| formula | symmetry | system | method | remark | result | experimental value |
|---|---|---|---|---|---|---|
| CaFeSn₃ | I4mm, no. 107 | - | PBEsol | - | lowest zone-centre optic mode frequency (negative when imaginary) 57.70 1/cm | - |
| La₂GaTe(001) surface | Cmcm, no. 63 | 4.4 Å thick layer | r²SCAN+SOC | - | workfunction 2.48 eV | - |
| Zr₂Co₂Al(010) surface | Immm, no. 71 | 10.4 Å thick layer | r2SCAN | - | near-Fermi-level density of states (DOS, window half-width ≈ 0.2 eV) 0.757 states/eV per atom | - |
| VB₂ | - | (101̄1) thin film, ~8 Å thick | HSE06 | - | calculated band gap 0.00 eV | - |
| CaAg₂Zn₂ | I4/mmm, no. 139 | - | PBEsol | - | lowest zone-centre optic mode frequency (negative when imaginary) 89.27 1/cm | - |
| VO₂(110) surface | Cmcm, no. 63 | 4.7 Å thick layer | HSE06 | - | valence band maximum below the vacuum level 7.39 eV | - |
| beta-AgGaO₂ | - | germanium substituting for gallium (Ge(Ga)), 1-in-8 replacement | PBEsol | - | calculated E_LUMO − E_HOMO 0.000 eV | - |
| MgZrRhIn | F4̄3m, no. 216 | - | PBEsol | doubtful | ε(0) 40.2 | - |
| L12 CoPt₃ | - | rhenium substituting for cobalt (Re(Co)), 1-in-8 replacement | LDA | - | near-Fermi-level density of states (DOS, window half-width ≈ 0.4 eV) 1.383 states/eV per atom; spin polarisation near the Fermi level -37.71 %; total magnetization of the cell 17.85 Bohr magnetons; highest spin moment of any atom 1.895 Bohr magnetons | - |
| WRuGe₂(110) surface | Fm3̄m, no. 225 | 6.5 Å thick layer | r2SCAN | - | average nearest-neighbor distance 2.578 Å; height difference between the highest and lowest nuclei in the film 4.593 Å; shortest nearest-neighbor distance 2.481 Å | - |
| GdSbO₄ | P2/c, no. 13 | - | SevenNet-0 (machine-learned potential) | - | Voigt–Reuss–Hill shear modulus 60.30 GPa; aggregate Young's modulus Y (VRH) 152.8 GPa; Poisson's ratio (Hill) 0.267; longitudinal sound velocity vl (polycrystalline) 5.177 km/s; polycrystalline transverse sound velocity 2.917 km/s; θD from elastic constants 406.8 K | - |
| chalcopyrite MgGeP₂ | - | tungsten substituting for magnesium (W(Mg)), W doping level: 12.5% | MS0 | - | calculated largest Eg near the Fermi energy 0.704 eV; calculated E_LUMO − E_HOMO 0.283 eV | undoped MgGeP2 (sphalerite, F-43m): band gap 2.0 eV |
| CaSi2 | I41/amd | Cd substituting for Ca, 1 in 18 | HSE06 | - | near-Fermi-level density of states (DOS, window half-width ≈ 0.4 eV) 0.248 states/eV per atom | - |
| In₄AlP₅ | I4̄m2, no. 119 | - | r2SCAN | - | atomic volume 24.6 Å³/atom | - |
| Sc2S2Se | Immm | P substituting for Se, 1 in 7 | HSE06 | doubtful: it includes the strain energy of another functional's geometry | substitution energy 2.33 eV | - |
| Al₃N₂As | I4̄m2, no. 119 | (001) biaxial strain ε∥ = -0.75%, ordered-cell indexing | PBEsol | - | lattice parameter a 3.395 Å; c lattice constant 14.24 Å | - |
| hexagonal PdTe | - | - | OFR2 | - | near-Fermi-level density of states (DOS, window half-width ≈ 0.4 eV) 0.540 states/eV per atom | - |
| Au₃In₃Sn₂ | - | (110) thin film, thickness ≈ 10 Å, indexed as {110} in the underlying tetragonal cell | HSE06 | - | calculated band gap 0.00 eV | - |
| Nb₄SiC₂P | P6̄m2, no. 187 | arsenic substituting for silicon (As(Si)), 1-in-4 replacement | r2SCAN | - | near-Fermi-level density of states (DOS, window half-width ≈ 0.4 eV) 0.301 states/eV per atom | - |
| PdCu₄Sb | F4̄3m, no. 216 | neutral vacant copper site (Va(Cu)), supercell size: 24 atoms | EV93 | - | near-Fermi-level density of states (DOS, window half-width ≈ 0.4 eV) 0.437 states/eV per atom | - |
| MnNiSn | P6₃/mmc, no. 194 | - | r²SCAN+rVV10 | - | calculated band gap 0.00 eV | - |
| La3IrPt2 | C2/m | (100) surface, 20.6 Å film | HSE06 | doubtful: it includes the strain energy of another functional's geometry | surface energy per unit area 1.03 J/m^2 | - |
| Co₂PtSi₂ | P4/mbm, no. 127 | - | PBEsol | - | elastic tensor component C33 426.1 GPa; elastic tensor component C44 70.66 GPa; Poisson's ratio (Hill) 0.339; longitudinal sound velocity vl (polycrystalline) 5.859 km/s; polycrystalline transverse sound velocity 2.891 km/s; θD from elastic constants 427.1 K | - |
| YCu2Zn3 | P6/mmm | Ti substituting for Y, 1 in 6 | PET-OMat-S (machine-learned potential) | - | substitution energy 1.70 eV | - |
| PdZrWSe₆ | Cm, no. 8 | atomically thin sheet, thickness 1 layer | HSE06+D3(BJ) | - | calculated band gap 0.00 eV | - |
| WV₂IrO₈ | Imm2, no. 44 | - | r2SCAN | doubtful | bulk modulus B0 248 GPa | - |
| Fe₄Pt₂Pd₃(100) surface | C2/m, no. 12 | 12.0 Å thick layer | r2SCAN | - | workfunction 4.45 eV | - |
| BaSr2Cu | R3m | Hf substituting for Sr (site 1 of 2), 1 in 14 | HSE06 | - | substitution energy 2.02 eV | - |
| SrAu₂AgZn₂(101̄0) surface | P3̄m1, no. 164 | 7.7 Å thick layer | HSE06 | - | workfunction 4.23 eV | - |
| HfZrRuCo | F4̄3m, no. 216 | - | HSE06 | doubtful: it includes the strain energy of another functional's geometry | formation energy -0.74 eV atom⁻¹ | - |
| FeNiCu₂(110) surface | P4mm, no. 99 | 5.3 Å thick layer | r2SCAN | - | surface energy per unit area 2.01 J/m^2 | - |
| Hf3Zr3C4N2 | P-3m1 | neutral Zr vacancy (next to 3 C and 3 N), 36-atom cell | PBEsol | - | near-Fermi-level density of states (DOS, window half-width ≈ 0.4 eV) 0.180 states/eV per atom | - |